First-principles data

## PoI4 [C2/c], titanium-on-polonium substitution, 1 in 8
r²SCAN+D3(BJ) results
length of lattice vector a: 13.64 angstrom
lattice parameter b: 8.537 angstrom
c-axis length: 7.373 angstrom
mean dopant-site bond length (CN = 6): 2.788 angstrom
change in average atomic volume: -1.611 %

## Lu5Ge3O [P63/mcm], neutral oxygen vacancy, 36-atom cell, from the pure elements
HSE results
remark: doubtful: it includes the strain energy of another functional's geometry
ΔE_f: 5.75 eV